First-principles data

Within GGA-PBEsol, H_i at the Σ5 (310)[001] STGB of CsCl-type RhAl (one solute atom per 0.84 nm²) (remark: not checked against measurements) is found to have a segregation energy from an interstitial site in bulk RhAl (negative if bound) (most stable site) of -1.42 eV.